First-principles data

| compound | symmetry | method | result |
|---|---|---|---|
| Ti5O9 | P-1 | r²SCAN+U | stiffness coefficient c45 -8.5 GPa; stiffness coefficient c46 8.7 GPa; stiffness coefficient c56 8.7 GPa |
| SrIr2Al9 | P6/mmm | r²SCAN | stiffness coefficient c11 176 GPa; stiffness coefficient c12 79.3 GPa; stiffness coefficient c13 45.1 GPa; stiffness coefficient c33 157 GPa; stiffness coefficient c44 64.8 GPa |
| Ba2Y(CO3)2F3 | Pbcn | r²SCAN | stiffness coefficient c11 117 GPa; stiffness coefficient c12 55.3 GPa; stiffness coefficient c13 57.2 GPa; stiffness coefficient c22 88.5 GPa; stiffness coefficient c23 63.2 GPa; stiffness coefficient c33 130 GPa |
| Ag2Au5Al2 | C2/m | r²SCAN | stiffness coefficient c11 142 GPa; stiffness coefficient c12 101 GPa; stiffness coefficient c13 97.5 GPa; stiffness coefficient c22 178 GPa; stiffness coefficient c23 98.5 GPa; stiffness coefficient c33 162 GPa |